Computed values

Within RPBE//r²SCAN+rVV10, the reaction O-Co(C5H5)* + H2O + H2O → O-Co(OH)* + CpH + H2O (co-reactant's ligand exchange; following O-H* + CoCp2 → O-Co(C5H5)* + CpH; the grafted Co is bonded to one O and one OH of the surface) on hydroxylated α-cristobalite SiO2(101) with 4.9 single silanols per nm² (lateral cell area of 1.63 nm²) (remark: r2SCAN+rVV10 missed its lab check on barriers; a spin crossing wasn't calculated; the reference surface isn't in its lowest form; the reference surface relaxed to a lower form) is found to have an activation barrier (from the adsorbed state) of 1.20 eV, a transition-state energy (relative to the separated reactants) of 0.40 eV, a reverse barrier (from the adsorbed products) of 0.75 eV and an overall barrier (largest rise from any state to a later one, desorption included) of 1.20 eV.